Calculated properties

1. phosphorus(V) sulfide [C2/c], P-site Si, 1/8 substitution: vdW-DF2 net spin moment of the cell 1 μB, largest spin moment on one atom 0.338 μB